dehydrated a-SiO2 (1.4 free OH nm⁻², strained and exposed Si), reaction O-H* + GeH4 → O-GeH3* + H2, 1.45 nm² periodic slab model by r2SCAN+rVV10 (remark: one patch of a glass that a learned potential made; the slab has a lower form) → length of the new Ge-O bond in the product 1.80 Å
H/Ge(100)-(2×1) with H-Ge-Ge-H dimers, etch step (*Ge)2GeF2 + H2O(g) → (*Ge)GeF2(OH) + *GeH (H2O breaking the Ge-Ge back bond; once the site has reacted with 1 HF), lateral cell size: 1.28 nm² by r2SCAN+rVV10 → length of the new Ge-O bond in the product 1.78 Å, length of the new Ge-H bond in the product 1.55 Å